Relaxed structures from a DFT study of S on Ge's site at the 90° Shockley partial in Ge (Fd-3m)

They can include metastable forms and reference structures, such as a clean host or a free molecule. Learned potentials proposed many of the starting structures, and made any amorphous part.

The defect in the dipole's cell (Ge575S), relaxed in r2SCAN:
576
Lattice="19.6782 -19.7375 0.0104 21.9969 19.7375 -0.0297 0 0 16.0607" pbc="T T T"
Ge 20.51 -16.857 0.009
Ge 22.79 -16.017 0.011
Ge 15.737 -13.571 0.007
Ge 22.7 -13.558 0.009
Ge 18.055 -12.742 0.011
Ge 24.977 -12.688 0.007
Ge 11.005 -10.312 0.011
Ge 18.021 -10.275 0.009
Ge 24.952 -10.244 0.006
Ge 20.342 -9.455 0.01
Ge 20.367 -6.995 0.014
Ge 27.274 -6.982 0.003
Ge 15.73 -6.165 0.004
Ge 22.688 -6.171 0.014
Ge 29.573 -6.161 -0.001
Ge 8.615 -6.148 0.006
Ge 15.829 -3.694 0.007
Ge 22.778 -3.715 0.02
Ge 3.836 -2.879 0.014
Ge 18.201 -2.884 0.01
Ge 25.098 -2.887 0.027
Ge 18.51 -0.431 0.018
Ge 25.308 -0.437 0.031
Ge 1.137 0.413 0.02
Ge 20.84 0.416 0.007
Ge 35.528 2.809 -0.011
Ge 7.675 2.919 -0.006
Ge 21.144 2.868 0.011
Ge 14.356 3.021 0.02
Ge 30.611 3.546 0.017
Ge 23.49 3.701 0.014
Ge 37.828 3.701 -0.014
Ge 16.659 3.763 0.008
Ge 30.64 6.059 0.004
Ge 16.722 6.199 0.007
Ge 23.609 6.162 0.005
Ge 32.993 6.915 -0.019
Ge 19.027 7.005 0.002
Ge 25.952 6.969 0.009
Ge 25.985 9.438 -0.002
Ge 12.162 9.466 -0.016
Ge 19.05 9.453 -0.002
Ge 14.465 10.253 0.016
Ge 21.354 10.279 -0.009
Ge 28.319 10.252 0.004
Ge 14.441 12.684 0.041
Ge 21.32 12.737 -0.017
Ge 28.294 12.732 -0.01
Ge 23.625 13.56 -0.017
Ge 23.531 16.021 -0.022
Ge 29.635 -3.697 0.051
Ge 31.953 -2.979 0.117
Ge 3.502 -0.415 0.075
Ge 7.952 0.45 0.07
Ge 13.921 0.643 0.279
Ge 32.472 -0.63 0.618
Ge 11.602 0.651 1.309
Ge 34.785 -0.622 1.687
Ge 11.042 3.004 1.844
Ge 12.198 -6.087 1.942
Ge 12.233 -3.581 1.876
Ge 8.719 7.074 1.938
Ge 17.052 -16.857 2.01
Ge 19.345 -16.016 2.017
Ge 19.239 -13.559 2.015
Ge 26.128 -13.523 1.999
Ge 14.505 -12.802 2.012
Ge 21.54 -12.733 2.014
Ge 14.501 -10.305 2.008
Ge 21.504 -10.276 2.013
Ge 28.38 -10.241 1.984
Ge 16.84 -9.469 2.019
Ge 30.69 -9.475 1.994
Ge 9.84 -9.446 2.02
Ge 23.807 -9.439 2.016
Ge 30.684 -7.051 1.998
Ge 16.871 -6.989 2.025
Ge 23.832 -6.988 2.018
Ge 9.845 -6.934 2.009
Ge 19.215 -6.176 2.024
Ge 26.141 -6.17 2.012
Ge 5.04 -3.691 2.028
Ge 19.315 -3.709 2.033
Ge 26.226 -3.718 2.022
Ge 35.231 -3.009 1.986
Ge 21.659 -2.879 2.03
Ge 7.361 -2.828 2.04
Ge 14.676 -2.818 1.992
Ge 28.762 -0.451 1.978
Ge 21.891 -0.421 2.043
Ge 24.228 0.425 2.034
Ge 39.383 0.418 1.962
Ge 4.269 2.887 2.011
Ge 17.715 2.876 2.021
Ge 24.632 2.865 2.02
Ge 34.172 3.52 1.984
Ge 27.034 3.639 2.014
Ge 20.036 3.703 2.021
Ge 6.512 3.772 1.979
Ge 13.271 3.901 2.001
Ge 34.159 6.042 1.985
Ge 27.124 6.122 2.007
Ge 20.146 6.16 2.011
Ge 13.3 6.307 2.011
Ge 29.491 6.908 2.031
Ge 15.612 7.032 2.015
Ge 22.466 6.992 2.011
Ge 29.509 9.415 2.009
Ge 15.616 9.459 2.019
Ge 22.502 9.454 2.003
Ge 17.908 10.279 2.005
Ge 24.825 10.275 2.003
Ge 17.872 12.722 1.995
Ge 24.8 12.742 1.996
Ge 20.16 13.552 1.992
Ge 27.12 13.576 1.997
Ge 20.062 16.002 1.978
Ge 22.34 16.843 1.983
Ge 22.028 19.306 1.989
Ge 32.98 -6.28 2.083
Ge 32.97 -3.859 2.13
Ge 28.533 -2.906 2.062
Ge 15.172 -0.385 2.091
Ge 4.675 0.434 2.083
Ge 17.485 0.42 2.05
Ge 31.705 2.751 2.096
Ge 7.089 -0.356 2.195
Ge 31.076 0.344 2.353
Ge 11.741 -0.357 3.612
Ge 35.789 0.351 3.779
Ge 11.132 -2.767 3.911
Ge 38.197 -0.439 3.91
Ge 9.887 3.859 3.864
Ge 9.874 6.283 3.923
Ge 20.518 -16.852 4.024
Ge 22.795 -16.01 4.028
Ge 15.731 -13.587 4.014
Ge 22.694 -13.56 4.022
Ge 18.051 -12.753 4.02
Ge 24.98 -12.727 4.018
Ge 11.008 -10.311 4.023
Ge 18.023 -10.286 4.021
Ge 24.941 -10.283 4.018
Ge 20.345 -9.463 4.022
Ge 27.233 -9.464 4.001
Ge 13.336 -9.435 4.006
Ge 20.376 -7.001 4.024
Ge 27.235 -7.037 4.016
Ge 13.35 -6.929 3.986
Ge 29.545 -6.304 4.012
Ge 22.696 -6.168 4.025
Ge 8.685 -6.06 4.027
Ge 15.711 -6.135 4.03
Ge 29.574 -3.901 4.031
Ge 36.343 -3.769 4.02
Ge 15.783 -3.653 4.042
Ge 22.796 -3.711 4.027
Ge 8.673 -3.537 4.021
Ge 3.808 -2.89 4.024
Ge 18.175 -2.868 4.043
Ge 25.117 -2.884 4.027
Ge 3.482 -0.425 4.03
Ge 25.338 -0.428 4.021
Ge 1.157 0.423 4
Ge 27.656 0.379 3.978
Ge 35.494 2.818 3.962
Ge 14.291 2.911 3.987
Ge 21.153 2.871 4.031
Ge 7.623 3.019 4.014
Ge 16.606 3.706 4.024
Ge 23.501 3.705 4.028
Ge 37.815 3.682 3.978
Ge 16.702 6.158 4.019
Ge 23.618 6.17 4.019
Ge 33 6.917 4.004
Ge 19.01 6.98 4.017
Ge 25.965 6.976 4.013
Ge 12.159 7.082 4.012
Ge 19.041 9.432 4.008
Ge 12.153 9.503 4.015
Ge 26.004 9.456 4.007
Ge 14.471 10.243 4.031
Ge 21.345 10.266 4.011
Ge 28.343 10.289 4.008
Ge 21.312 12.723 4.001
Ge 28.341 12.787 4
Ge 16.725 13.525 4.009
Ge 23.616 13.547 4.002
Ge 23.514 16.005 3.991
Ge 18.912 16.846 3.981
Ge 31.808 -3.01 4.146
Ge 18.468 -0.412 4.113
Ge 14.033 0.447 4.071
Ge 20.826 0.419 4.079
Ge 28.161 2.807 4.052
Ge 30.609 3.567 4.134
Ge 30.645 6.072 4.072
Ge 14.456 12.664 4.057
Ge 8.052 0.63 4.299
Ge 31.235 -0.657 4.656
Ge 10.36 0.643 5.345
Ge 28.937 -0.642 5.776
Ge 34.925 -0.447 5.897
Ge 39.362 0.408 5.923
Ge 10.921 2.986 5.872
Ge 17.024 -16.866 6.021
Ge 19.326 -16.03 6.029
Ge 19.228 -13.57 6.031
Ge 26.125 -13.509 6.04
Ge 14.557 -12.745 6.022
Ge 21.532 -12.743 6.032
Ge 14.53 -10.267 6.011
Ge 21.495 -10.286 6.032
Ge 28.388 -10.254 6.004
Ge 23.798 -9.457 6.026
Ge 30.687 -9.457 6.036
Ge 9.84 -9.449 6.032
Ge 16.863 -9.449 6.026
Ge 16.892 -6.98 6.025
Ge 23.819 -7.009 6.032
Ge 30.686 -7.037 6.041
Ge 9.845 -6.943 6.032
Ge 19.234 -6.169 6.031
Ge 26.125 -6.201 6.025
Ge 12.193 -6.095 6.01
Ge 26.19 -3.765 6.033
Ge 5.021 -3.714 6.023
Ge 19.342 -3.708 6.034
Ge 12.22 -3.591 5.987
Ge 28.495 -3.019 6.014
Ge 21.689 -2.874 6.038
Ge 35.179 -2.919 6.001
Ge 7.321 -2.825 6.017
Ge 4.273 2.899 6.026
Ge 17.701 2.871 6.039
Ge 24.635 2.873 6.038
Ge 20.032 3.698 6.037
Ge 27.009 3.679 6.04
Ge 34.32 3.66 6.009
Ge 6.521 3.794 6.043
Ge 13.229 3.752 6.001
Ge 27.114 6.149 6.03
Ge 34.235 6.136 6.005
Ge 13.264 6.199 6.008
Ge 20.143 6.159 6.028
Ge 15.577 6.983 6.024
Ge 22.468 6.983 6.028
Ge 29.467 6.96 6.045
Ge 8.733 7.051 5.959
Ge 15.601 9.418 6.031
Ge 22.502 9.444 6.019
Ge 29.499 9.447 6.023
Ge 17.899 10.246 6.013
Ge 24.827 10.255 6.02
Ge 17.876 12.688 6.002
Ge 24.795 12.725 6.009
Ge 20.155 13.554 6.004
Ge 27.112 13.556 6.007
Ge 20.072 16.012 5.992
Ge 22.352 16.849 5.997
Ge 22.048 19.317 5.971
Ge 32.988 -6.27 6.066
Ge 32.963 -3.849 6.105
Ge 14.63 -2.816 6.075
Ge 6.806 -0.386 6.126
Ge 21.98 -0.422 6.056
Ge 4.504 0.431 6.063
Ge 17.307 0.429 6.121
Ge 24.317 0.421 6.052
Ge 31.997 2.793 6.113
Ge 14.883 -0.346 6.216
Ge 32.642 0.379 6.329
Ge 10.229 -0.389 7.622
Ge 10.852 -2.803 7.917
Ge 27.963 0.333 7.909
Ge 36.05 0.377 7.892
Ge 9.889 3.846 7.914
Ge 20.508 -16.857 8.04
Ge 22.788 -16.018 8.041
Ge 15.741 -13.567 8.036
Ge 22.698 -13.56 8.04
Ge 18.058 -12.738 8.041
Ge 24.976 -12.691 8.039
Ge 11.012 -10.301 8.041
Ge 18.026 -10.27 8.04
Ge 24.951 -10.248 8.037
Ge 13.349 -9.457 8.022
Ge 20.348 -9.45 8.04
Ge 27.252 -9.428 8.012
Ge 13.38 -6.968 8.001
Ge 20.378 -6.988 8.044
Ge 27.276 -6.988 8.03
Ge 15.734 -6.161 8.035
Ge 22.703 -6.162 8.041
Ge 29.584 -6.189 8.047
Ge 8.615 -6.148 8.037
Ge 36.343 -3.798 7.978
Ge 8.53 -3.671 8.027
Ge 15.834 -3.69 8.039
Ge 22.812 -3.701 8.048
Ge 3.835 -2.879 8.046
Ge 18.208 -2.88 8.042
Ge 25.146 -2.874 8.041
Ge 25.534 -0.432 7.99
Ge 38.353 -0.436 7.965
Ge 28.221 2.8 7.999
Ge 35.534 2.816 8.017
Ge 7.674 2.919 8.026
Ge 21.155 2.867 8.046
Ge 23.504 3.696 8.048
Ge 37.834 3.704 8.014
Ge 16.656 3.767 8.04
Ge 30.656 6.085 8.03
Ge 16.719 6.202 8.038
Ge 23.614 6.157 8.04
Ge 9.865 6.269 7.969
Ge 33.005 6.932 8.011
Ge 12.162 7.048 8.014
Ge 19.025 7.008 8.033
Ge 25.961 6.951 8.049
Ge 25.99 9.427 8.036
Ge 12.158 9.472 8.022
Ge 19.048 9.455 8.028
Ge 14.469 10.238 8.036
Ge 21.353 10.282 8.023
Ge 28.32 10.252 8.037
Ge 21.319 12.738 8.015
Ge 28.293 12.732 8.022
Ge 16.728 13.504 7.999
Ge 23.624 13.561 8.015
Ge 23.53 16.022 8.01
Ge 18.912 16.833 7.993
Ge 29.631 -3.746 8.051
Ge 31.947 -2.996 8.147
Ge 3.499 -0.415 8.108
Ge 18.529 -0.428 8.057
Ge 1.133 0.413 8.054
Ge 7.95 0.45 8.1
Ge 20.872 0.414 8.051
Ge 14.352 3.024 8.05
Ge 30.632 3.587 8.051
Ge 14.447 12.662 8.053
Ge 13.914 0.646 8.312
Ge 32.518 -0.642 8.583
Ge 11.598 0.652 9.341
Ge 34.797 -0.643 9.709
Ge 12.233 -3.58 9.906
Ge 11.04 3.006 9.875
Ge 17.05 -16.857 10.043
Ge 19.343 -16.016 10.049
Ge 19.239 -13.558 10.046
Ge 26.127 -13.522 10.031
Ge 14.514 -12.793 10.043
Ge 21.541 -12.73 10.045
Ge 14.508 -10.298 10.038
Ge 21.509 -10.272 10.044
Ge 28.38 -10.239 10.018
Ge 16.846 -9.463 10.05
Ge 30.687 -9.472 10.042
Ge 23.812 -9.434 10.046
Ge 23.843 -6.981 10.047
Ge 9.846 -6.933 10.04
Ge 26.154 -6.159 10.04
Ge 12.199 -6.086 9.973
Ge 26.26 -3.704 10.048
Ge 35.254 -3.025 10.004
Ge 14.676 -2.817 10.021
Ge 28.923 -0.451 10.043
Ge 24.385 0.403 10.017
Ge 39.369 0.415 10.004
Ge 4.267 2.887 10.043
Ge 24.667 2.855 10.045
Ge 34.191 3.54 10.015
Ge 20.037 3.706 10.049
Ge 6.511 3.772 10.011
Ge 13.268 3.903 10.032
Ge 34.172 6.056 10.014
Ge 20.145 6.163 10.041
Ge 13.298 6.309 10.043
Ge 15.609 7.035 10.046
Ge 22.466 6.992 10.041
Ge 8.717 7.075 9.972
Ge 29.511 9.415 10.041
Ge 22.501 9.454 10.034
Ge 17.906 10.281 10.035
Ge 24.824 10.274 10.033
Ge 17.869 12.724 10.025
Ge 24.799 12.742 10.027
Ge 20.156 13.555 10.022
Ge 27.12 13.576 10.029
Ge 20.058 16.006 10.009
Ge 22.336 16.845 10.014
Ge 22.019 19.308 10.024
Ge 9.842 -9.444 10.052
Ge 16.879 -6.983 10.055
Ge 30.683 -7.047 10.053
Ge 32.993 -6.318 10.093
Ge 19.225 -6.17 10.053
Ge 33.012 -3.914 10.121
Ge 5.038 -3.692 10.06
Ge 19.33 -3.703 10.06
Ge 21.682 -2.875 10.052
Ge 28.577 -2.896 10.068
Ge 7.359 -2.828 10.072
Ge 15.17 -0.384 10.117
Ge 21.992 -0.423 10.056
Ge 4.673 0.434 10.115
Ge 17.483 0.423 10.076
Ge 31.744 2.771 10.105
Ge 17.715 2.88 10.05
Ge 27.074 3.598 10.053
Ge 27.143 6.096 10.05
Ge 29.501 6.907 10.063
Ge 15.614 9.461 10.051
Ge 7.087 -0.356 10.226
Ge 31.251 0.353 10.365
Ge 11.739 -0.357 11.641
Ge 35.749 0.338 11.824
Ge 11.131 -2.767 11.941
Ge 9.886 3.859 11.895
Ge 15.73 -13.59 12.046
Ge 24.982 -12.72 12.049
Ge 24.947 -10.274 12.05
Ge 13.338 -9.433 12.037
Ge 27.238 -9.448 12.034
Ge 27.245 -7.015 12.049
Ge 13.352 -6.928 12.015
Ge 29.656 -3.811 12.046
Ge 25.126 -2.89 12.047
Ge 38.169 -0.44 11.952
Ge 1.152 0.423 12.033
Ge 35.488 2.811 11.997
Ge 14.291 2.91 12.015
Ge 7.622 3.018 12.045
Ge 23.508 3.697 12.043
Ge 37.81 3.677 12.012
Ge 23.621 6.164 12.043
Ge 9.874 6.283 11.954
Ge 33.007 6.918 12.035
Ge 19.008 6.983 12.046
Ge 25.968 6.97 12.039
Ge 12.16 7.08 12.047
Ge 19.039 9.434 12.038
Ge 26.005 9.452 12.034
Ge 21.342 10.268 12.04
Ge 28.344 10.286 12.039
Ge 21.309 12.726 12.031
Ge 28.341 12.785 12.031
Ge 16.724 13.522 12.042
Ge 23.612 13.55 12.031
Ge 23.508 16.008 12.022
Ge 18.908 16.847 12.015
Ge 20.517 -16.851 12.056
Ge 22.795 -16.008 12.06
Ge 22.696 -13.556 12.054
Ge 18.05 -12.754 12.051
Ge 11.01 -10.31 12.054
Ge 18.025 -10.286 12.052
Ge 20.347 -9.461 12.052
Ge 20.38 -7 12.055
Ge 22.701 -6.166 12.054
Ge 29.542 -6.242 12.065
Ge 8.685 -6.061 12.058
Ge 15.713 -6.133 12.059
Ge 36.343 -3.774 12.054
Ge 15.786 -3.651 12.068
Ge 22.8 -3.711 12.057
Ge 8.672 -3.538 12.052
Ge 31.927 -2.989 12.115
Ge 3.804 -2.89 12.056
Ge 18.179 -2.866 12.066
Ge 3.479 -0.425 12.062
Ge 18.487 -0.412 12.123
Ge 25.393 -0.443 12.084
Ge 27.745 0.347 12.055
Ge 14.031 0.447 12.097
Ge 20.855 0.416 12.074
Ge 28.217 2.801 12.129
Ge 21.158 2.87 12.052
Ge 16.604 3.71 12.053
Ge 30.656 6.068 12.102
Ge 16.699 6.163 12.051
Ge 12.155 9.499 12.053
Ge 14.471 10.244 12.067
Ge 14.455 12.664 12.09
Ge 30.656 3.562 12.166
Ge 8.053 0.63 12.329
Ge 31.174 -0.716 12.578
Ge 10.361 0.642 13.375
Ge 34.861 -0.456 13.948
Ge 10.922 2.985 13.902
Ge 14.527 -10.272 14.042
Ge 28.388 -10.251 14.034
Ge 12.193 -6.096 14.039
Ge 12.221 -3.592 14.016
Ge 35.184 -2.92 14.04
Ge 7.321 -2.825 14.047
Ge 39.351 0.405 13.958
Ge 34.312 3.647 14.045
Ge 13.232 3.747 14.031
Ge 34.23 6.124 14.037
Ge 13.267 6.193 14.038
Ge 8.734 7.053 13.989
Ge 22.501 9.444 14.045
Ge 17.899 10.247 14.047
Ge 24.825 10.259 14.043
Ge 17.874 12.689 14.036
Ge 24.794 12.728 14.035
Ge 20.153 13.554 14.036
Ge 27.112 13.556 14.037
Ge 20.065 16.012 14.027
Ge 22.346 16.85 14.03
Ge 22.041 19.317 14.003
Ge 17.022 -16.868 14.054
Ge 19.325 -16.03 14.062
Ge 19.229 -13.568 14.062
Ge 26.126 -13.507 14.07
Ge 14.552 -12.751 14.054
Ge 21.534 -12.738 14.063
Ge 21.501 -10.278 14.063
Ge 9.84 -9.452 14.063
Ge 16.86 -9.453 14.056
Ge 23.806 -9.442 14.057
Ge 30.686 -9.45 14.068
Ge 16.889 -6.983 14.054
Ge 23.828 -6.989 14.065
Ge 30.686 -7.026 14.07
Ge 9.845 -6.945 14.062
Ge 32.988 -6.265 14.104
Ge 19.23 -6.172 14.059
Ge 26.142 -6.172 14.06
Ge 32.969 -3.848 14.128
Ge 5.02 -3.714 14.052
Ge 19.334 -3.711 14.06
Ge 26.19 -3.719 14.073
Ge 28.518 -2.967 14.051
Ge 21.68 -2.878 14.063
Ge 14.631 -2.816 14.102
S 28.745 -0.57 14.068
Ge 21.955 -0.424 14.072
Ge 4.506 0.432 14.092
Ge 17.312 0.427 14.134
Ge 24.278 0.426 14.068
Ge 4.274 2.9 14.056
Ge 17.701 2.871 14.064
Ge 24.623 2.874 14.064
Ge 20.032 3.696 14.057
Ge 26.997 3.683 14.071
Ge 6.522 3.795 14.073
Ge 20.142 6.158 14.054
Ge 27.112 6.153 14.059
Ge 15.576 6.988 14.059
Ge 22.467 6.981 14.051
Ge 29.47 6.95 14.075
Ge 15.599 9.427 14.07
Ge 29.501 9.441 14.055
Ge 6.808 -0.386 14.156
Ge 14.887 -0.347 14.238
Ge 31.999 2.754 14.153
Ge 32.539 0.317 14.366
Ge 10.231 -0.389 15.652
Ge 10.853 -2.804 15.947
Ge 36.033 0.375 15.913
Ge 9.891 3.845 15.944
Ge 27.253 -9.424 16.041
Ge 13.375 -6.974 16.03
Ge 36.334 -3.795 16.024
Ge 38.34 -0.439 16
Ge 27.642 0.347 16.031
Ge 28.17 2.793 16.037
Ge 9.867 6.268 15.997
Ge 12.165 7.044 16.04
Ge 16.727 13.508 16.034
Ge 18.905 16.832 16.032
Ge 13.343 -9.465 16.052
Ge 8.531 -3.671 16.056
